gaseous SbFBr2⁻, doublet, anion of: dibromofluoroantimony by ωB97X-D3(BJ) -> harm. freq. (mode 1/6, ascending) 30 1/cm, harm. freq. (mode 2/6, ascending) 61 1/cm, harm. freq. (mode 3/6, ascending) 156 1/cm, harm. freq. (mode 4/6, ascending) 158 1/cm, harm. freq. (mode 5/6, ascending) 200 1/cm, harm. freq. (mode 6/6, ascending) 587 1/cm